DFT results

loss of the cyclo-CCHCHCHCH ligand from Mo(cyclo-CCHCHCHCH)(CO)2(NO)* to the Mo(110) surface, leaving Mo(CO)2(NO)* | harmonic transition-state theory on optB88-vdW//rev-vdW-DF2 (remark: the same calculation in rev-vdW-DF2 missed its lab check on barriers; the barrier may be far too high, as the path may not begin at the reactant's lowest pose; DFT didn't follow the whole path) | log10(k_rev/s⁻¹) at 300 °C, per site at unit coverages: -7.7